SnMnZn (P4/nmm)
functional: PBEsol+SOC
remark: not the ground state
density of states within about 0.2 eV of the Fermi level: 0.749 states/eV per atom
largest spin moment on one atom: 2.963 μB
largest orbital moment on one atom, in size: 0.016 μB

In₄Cu₂Ni (R-3m)
functional: DFT (r2SCAN)
remark: without LO-TO splitting
highest zone-center phonon frequency: 237 cm-1

white tin (Sn), uniaxial strain ε = +0.5% along [001]
functional: GFN1-xTB (tight binding)
lowest optical phonon at the zone centre (negative if imaginary): -57.42 cm⁻¹

Cu₃Sr₂BaO₆ (C2/m)
functional: DFT (r2SCAN)
mean distance from Sr to its 8 nearest neighbours: 2.640 Å
mean distance from Ba to its 8 nearest neighbours: 2.702 Å

CdZn₂Mg₃Cl₆ (C2/m)
functional: hybrid DFT (HSE06)
formation energy: -1.30 eV/atom

MgSi4 (I4/m)
functional: MACE-MPA-0 (machine-learned potential)
shear modulus (Hill average): 12.57 GPa
Young's modulus (Hill average): 35.60 GPa
elastic constant C11: 92.01 GPa
elastic constant C12: 65.21 GPa
elastic constant C13: 59.29 GPa
elastic constant C33: 87.53 GPa

Cd₅Pt (P-6m2)
functional: PET-OMat-S (machine-learned potential)
bulk modulus: 52 GPa

Cu₂Ti₃ (I4/mmm)
functional: rVV10
density of states within about 0.2 eV of the Fermi level: 1.128 states/eV per atom

Al₂AuAgO₄ (P-6m2), P = 5 GPa
functional: DFT (r2SCAN)
calculated smallest direct gap: 2.154 eV

ZrAgScS₄ (Imma)
functional: HSEsol
calculated smallest direct gap: 1.323 eV

V₂CSn (P6₃/mmc), constrained to the V₂CGe lattice
functional: SCAN
density of states within about 0.2 eV of the Fermi level: 0.590 states/eV per atom

SrYGa (I4/mmm)
functional: DFT (LDA)
remark: doubtful: it includes the strain energy of another functional's geometry
formation energy: -0.34 eV/atom

GaInSbAs (Pm)
functional: hybrid DFT (HSE06)
remark: doubtful: it includes the strain energy of another functional's geometry
formation energy: -0.28 eV/atom

V₂Mg₂O₇ (C2/m)
functional: AM05
remark: doubtful
mean electron effective mass: 2.21 m_e

In₂Ag₂SeTe₃ (C2)
functional: hybrid DFT (HSE06)
mean distance from In to its 4 nearest neighbours: 2.761 Å

In5ScN6 (P31m)
functional: DFT (r2SCAN)
lowest optical phonon at the zone centre (negative if imaginary): 93.09 cm⁻¹
mean lattice thermal conductivity at 300 K: 54.09 W/(m K)
lattice thermal conductivity across the c axis at 300 K: 50.38 W/(m K)
lattice thermal conductivity along the c axis at 300 K: 61.52 W/(m K)
mean lattice thermal conductivity at 300 K with a single isotope of each element: 54.41 W/(m K)